Calculated properties

formula & system & theory & remark & change in adsorbate binding energy from the clean surface (positive = weakened, negative = strengthened) [eV] \\
\hline
Ru(chd) adsorbed on Ru(0001) precovered with 7.5 CO per nm² & 1.59 nm² cell, chd: 1,3-cyclohexadiene & r2SCAN+rVV10//rev-vdW-DF2 & the same calculation in rev-vdW-DF2 missed its lab check on clean surfaces; the clean surface's cell may differ in width & 0.24 \\
Al(CH$_3$)$_3$ on CH$_3$-precovered Mo(110) (7.1 CH$_3$/nm²) & A = 1.12 nm² & rev-vdW-DF2 & this method missed its lab check on clean surfaces; an adsorbed state may be short-lived; it binds differently on the clean surface & 1.30 \\